Simulation summary

Formula & Symmetry & Case & Method & Result \\
\hline
ErScZr$_2$Ru$_4$(103) & #123 & - & DFT (r2SCAN) & work function 3.9 eV \\
CsAsTeO$_6$ & #149 & - & DD-r²SCANH with spin-orbit coupling & excess of the least direct gap over the band gap by DD-r2SCANH 0.32 eV \\
α-nickel(II) sulfide & #194 & temperature: 300 & Boltzmann equation in the hybrid HSE06 & mean width of the phonons, as a share of their frequency, at 300 K by the Boltzmann equation in HSE06 2.31 %; share of the lattice thermal conductivity that is tunnelling between modes at 300 K by the Boltzmann equation in HSE06 1.91 % \\
strontium tungstate & #14 & - & DFT (r2SCAN) & volume 16 Å³ per atom \\
NiPtO$_2$ & #53 & - & r²SCAN+U & density 9.94 g/cm³; energy above competing phases 59 meV/atom \\
CuBe$_3$BS$_5$ & #1 & temperature: 300 & Boltzmann equation in PET-MAD, on a structure that the potential relaxed and DFT didn't & mean lattice thermal conductivity at 300 K by the Boltzmann equation in a learned potential 16.01 W/(m K); lattice thermal conductivity in its best direction at 300 K by the Boltzmann equation in a learned potential 17.14 W/(m K); lattice thermal conductivity in its worst direction at 300 K by the Boltzmann equation in a learned potential 15.11 W/(m K); ratio of the best direction's lattice thermal conductivity to the worst's at 300 K by the Boltzmann equation in a learned potential 1.13; mean lattice thermal conductivity with one isotope of each element at 300 K by the Boltzmann equation in a learned potential 16.22 W/(m K); mean width of the phonons, as a share of their frequency, at 300 K by the Boltzmann equation in a learned potential 0.83 % \\
LiY3S4 & Pm-3m & - & DFT (r2SCAN) & bulk modulus 88 GPa \\
InSiPS & #1 & - & r²SCAN+rVV10 & magnetic moment 0.0 μB per atom \\
Ta$_4$GeC$_3$(10$\bar{1}$2) & #194 & - & r²SCAN+rVV10 & work function 3.9 eV \\
Ba$_6$Cu$_3$Sn$_3$SbSe$_{16}$ & #161 & temperature: 300 & DFT (r2SCAN) & lattice thermal conductivity in its best direction at 300 K by the Boltzmann equation in r2SCAN 0.71 W/(m K); mean lattice thermal conductivity with one isotope of each element at 300 K by the Boltzmann equation in r2SCAN 0.64 W/(m K); share of the heat-carrying phonons' scattering that is by four-phonon collisions at 300 K by the Boltzmann equation in r2SCAN 7.4 %; free path beyond which half of the heat is carried at 300 K by the Boltzmann equation in r2SCAN 41.4 nm; lattice thermal conductivity along a at 300 K by the Boltzmann equation in r2SCAN 0.60 W/(m K); lattice thermal conductivity along b at 300 K by the Boltzmann equation in r2SCAN 0.60 W/(m K) \\
La$_4$Ru$_2$Cl & #166 & - & r²SCAN+rVV10 & magnetic moment 0.0 μB per atom \\
Sr3PbS4 & Pm-3m & - & hybrid DFT (HSE06) & calculated least direct gap 1.91 eV \\
NiPt$_3$Ge$_4$Te$_4$ & #146 & - & r²SCAN+rVV10 & formation energy -0.4 eV per atom \\
B$_6$O$_7$N$_5$H$_{11}$ & #2 & - & HSE06+D3 & volume 9 Å³ per atom \\
HfZr$_2$As$_2$Te$_2$ & #166 & - & DFT (r2SCAN) & root-mean-square Fermi velocity 4.68 10⁵ m/s; plasma frequency along a 3.64 eV; plasma frequency along b 3.64 eV; plasma frequency along c 1.22 eV; ratio of the middle to the lowest plasma frequency 3.0 \\
RaTiS$_3$ & #194 & - & r²SCAN+rVV10 & magnetic moment 0.0 μB per atom \\